{"formula": "Mg₂SnK₂Te₄", "sg": "C2/m", "xc": "DFT (r2SCAN)", "average distance from the K site to its 8 nearest neighbors [Å]": 3.759}